Simulation summary

crystal & space group & case & method & remark & result \\
\hline
(010) monoclinic K2SrZn2S4 surface & No. 12 & film 4.0 angstroms in thickness & r2SCAN+D3(BJ)-ATM & - & electron affinity χ 1.71 eV \\
hexagonal EuAuAs & No. 194 & - & SevenNet-l3i5 (machine-learned potential) & - & V/N 24.2 Å³ per atom \\
cubic RuCuAl2 & No. 225 & - & MACE-MPA-0 (machine-learned potential) & without LO-TO splitting & top zone-centre optical mode 321 cm^-1 \\
orthorhombic Ag4Al3 & No. 71 & neutral Ag vacancy (next to 6 Ag and 6 Al), 35-atom cell, Ag-rich growth conditions & DFT-PBEsol & - & E_form 0.91 eV \\
tetragonal SrZnIn2Sn & No. 107 & - & DFT-PBEsol & - & V/N 25.9 Å³ per atom \\
tetragonal NaAg2PS4 & No. 121 & - & DFT-PBEsol & - & maximum phonon frequency at Γ (simulation cell) 510.8 cm^-1; directional harmonic mean hole mass ⟨1/m_h*⟩⁻¹ 0.678 m0 \\
orthorhombic VGaO3 & No. 63 & - & DFT-r2SCAN & not the ground state & E_form -2.28 eV atom⁻¹ \\
Hf2Ti2GeSi7 & C2 & neutral Si vacancy (next to 1 Ge, 3 Hf, 4 Si and 2 Ti), 24-atom cell, from the pure elements & DFT (LDA) & doubtful: it includes the strain energy of another functional's geometry & E_form 2.83 eV \\